Simulation summary

As measured, CoAs3 (Im-3) has a band gap of 0.25 eV (thermal gap, approximate) and a band gap of 0.18 eV (skutterudite, polycrystal, hot-pressed, thermal gap from resistivity). Within DFT-r2SCAN, skutterudite cobalt triarsenide is found to have a calculated smallest direct gap of 0.18 eV and a calculated electronic band gap E_g with SOC included of 0.17 eV.
Ba2NiThO6 [R-3m] was studied in DFT-HSE06, where its calculated smallest direct gap equals 2.63 eV.